First-principles data

With DFT (PBEsol), we obtain for the HfTiN(010) surface in Cmmm (d_slab = 14.9 Å) a vacuum work function of 3.61 eV.
Calculations on the (010) surface of Ni2GeSi in Pmc21 (11.5 Å film) with r²SCAN+rVV10 yield a vacuum work function of 4.47 eV.
Calculations on the W2MoSi6(110) surface in C2/m (d_slab = 8.5 Å) with r2SCAN meta-GGA yield a vacuum work function of 4.64 eV.
With BLYP, we obtain for the RuCuAl2(110) surface in P4/mmm (d_slab = 8.6 Å) a vacuum work function of 4.17 eV.
Calculations on the AgInSn(010) surface in Cm (d_slab = 10.6 Å) with DFT (PBE) yield a vacuum work function of 4.04 eV.
With DFT-LDA, we obtain for the MnFe2Co(110) surface in P4mm (d_slab = 3.9 Å) a vacuum work function of 4.16 eV.
Calculations on a sheet of HfVSe4 in P2/m (1 monolayer) with PBE+D3(BJ) yield a vacuum work function of 5.36 eV.
With DFT (PBEsol), we obtain for the NbAl12(001) surface in Im-3 (d_slab = 7.6 Å) a vacuum work function of 4.20 eV.